Simulation summary

DFT (PBEsol) predicts that Nb2Al in I4/mmm has a mean density of states in a window of roughly ±0.2 eV centred on E_F of 1.041 states/eV per atom and a ⟨v_F⟩ of 2.857 10⁵ m/s.